Calculated properties

transition-state theory on ωB97M-V//r²SCAN+rVV10 predicts that the reaction O-H* + HfCp(NMe2)3 → O-Hf(C5H5)(NMe2)2* + HNMe2 (HfCp(NMe2)3 = (cyclopentadienyl)tris(dimethylamido)hafnium) at a full inhibitor layer of iodoethane (bound by EtI → C2H5* + I*; 1.7 per nm²) on a-HfO<sub>2</sub> (6.7 OH/nm²) (1.19 nm² cell, gas at 10 Pa) (remark: not checked against measurements; from a constrained structure, not a true saddle; one patch of a glass that a learned potential made; with estimated vibrations) has an Arrhenius activation energy referenced to the adsorbed state at 250 °C of 0.69 eV, a common logarithm of the forward reaction rate coefficient (per second, from the adsorbed state) at 250 °C of 1.5 and a log10 of the fraction of impinging molecules that react at 250 °C of -7.9.
transition-state theory on optB88-vdW//r²SCAN+rVV10 gives the reaction O-H* + Ru(C6H6)(chd) → O-Ru(C6H6)(chd·H)* (Ru(C6H6)(chd) = (benzene)(1,3-cyclohexadiene)ruthenium) on a-Ta<sub>2</sub>O<sub>5</sub> (4.7 OH/nm²) (1.27 nm² cell, gas at 10 Pa) (remark: r2SCAN+rVV10 missed its lab check on sticking probabilities; a lower path may exist; one patch of a glass that a learned potential made; the slab has a lower form) an Arrhenius activation energy referenced to the adsorbed state at 250 °C of 0.47 eV, a common logarithm of the forward reaction rate coefficient (per second, from the adsorbed state) at 250 °C of 8.0 and a log10 of the one-way (forward) rate per site in s⁻¹ at 250 °C, with no reverse reaction of 4.2.